an O vacancy with added NH near the interface of amorphous SiO2 on amorphous InGaZnO4 (model 2), 1.2 Å into the amorphous InGaZnO4 from interface 1
functional: TASK
remark: one site in one model; shallow levels aren't counted
stable charge state across the a-InGaZnO4 band gap: 0.00 e